DFT results

H2S on the fully Si–H terminated Si(111) surface, not dissociated, surface concentration 0.87E14 cm-2 by r²SCAN+rVV10 → shortest nonbonded distance from adsorbate S to surface H 2.93 Å, largest change in S-H bond length on adsorption 0.002 Å
MeSH adsorbed on Si0.5Ge0.5(100)-(2×1), with one H on each dimer atom, not dissociated, surface concentration 0.82E14 cm-2 by r²SCAN+rVV10 (remark: one random arrangement of the alloy) → shortest nonbonded distance from adsorbate S to surface H 3.04 Å, largest change in C-H bond length on adsorption 0.003 Å, largest change in S-C bond length on adsorption -0.003 Å, largest change in S-H bond length on adsorption 0.001 Å
MeSH adsorbed on β-Si3N4(0001) with 6.0 NH2 and 6.0 NH per nm², coverage 0.67 per nm², intact by r²SCAN+rVV10 → shortest nonbonded distance from adsorbate S to surface H 2.87 Å, largest change in S-C bond length on adsorption 0.002 Å, largest change in C-H bond length on adsorption 0.001 Å, largest change in S-H bond length on adsorption 0.001 Å
thiophene adsorbed on diamond(100)-(2×1), with one H on each dimer atom, not dissociated, surface concentration 0.99E14 cm-2 by r²SCAN+rVV10 → shortest nonbonded distance from adsorbate S to surface H 3.02 Å